{"formula": "monoclinic HfO2(001) between TaN(001) electrodes", "case": "mean line of the regular Ta atoms inside the electrode in a stack", "xc": "PBEsol on r²SCAN geometries", "remark": "one small model of the interface; the stack has a lower, rebuilt form", "standard deviation of the initial-state Ta 4f core-level shift across atoms [eV]": 0.22}